Simulation summary

compound & space group & functional & remark & alloy formation enthalpy from the Immm parent compounds Ca₆Zn₅Sn and Li₆Zn₅Sn [meV atom⁻¹] \\
\hline
SnZn₅Ca₅Li & Imm2 & PBEsol & doubtful: the cell and its end members may not have kept one structure & 23.65 \\